When interstitial F (Fᵢ) in monoclinic HfO₂ (overall spin moment 1 μB when the defect charge is 0, 0 μB when it is -1, metastable arrangement when it is -1) is calculated with DD-r2SCAN (remark: the host also self-traps holes; such values missed their lab check), the vertical optical emission energy, defect to valence band, charge -1 before capture is 0.59 eV and the vertical valence-band-to-defect transition energy, initial charge 0 is 4.12 eV.